Computed values

clean GaN(10-10), strained by +3.0% in its plane, neutral O atom on N's site, 1.40 nm² cell by r2SCAN+rVV10 (remark: this method missed its lab check; includes a rearrangement of the surface; may include the trapping of the dopant's carrier) => segregation energy from the sixth to the fourth atomic layer, negative if favourable -0.06 eV